First-principles data

(101) surface of α-cristobalite SiO2 with 4.9 Q³ silanols per nm², reaction O-GeF3* + H2O → O-GeF2(OH)* + HF (co-reactant's ligand exchange; following O-H* + GeF4 → O-GeF3* + HF; the grafted Ge is bonded to one O of the surface), in-plane supercell area of 1.63 nm² by transition-state theory on r2SCAN+rVV10 (remark: this method missed its lab check on barriers; a higher saddle may lie on the way; the products lie above the transition state) -> log_10 r for barrier crossing from the gas phase (r in s⁻¹ per unoccupied site, p = 1 Torr, T = 300 °C) 4.7, log_10 r for barrier crossing from the gas phase (r in s⁻¹ per unoccupied site, p = 1 Torr, T = 400 °C) 4.0, log10 k for the surface reaction of the adsorbed reactant (k in s⁻¹, 100 °C) 8.3, log10 k for the surface reaction of the adsorbed reactant (k in s⁻¹, 200 °C) 9.1, log10 k for the surface reaction of the adsorbed reactant (k in s⁻¹, 300 °C) 9.5, log10 k for the surface reaction of the adsorbed reactant (k in s⁻¹, 400 °C) 9.8